Computed values

Compound	Symmetry	System	Theory	LDA energy relative to the lower-energy structure reported for its trial [meV per atom]
tetragonal Bi2Pd	-	compare: structure	LDA against the same structure	52
MgP2O6	C2, #5	compare: structure	LDA against the same structure	68